[HSE06] cubic RbUO3 (Pm-3m): computed band gap Eg = 3.44 eV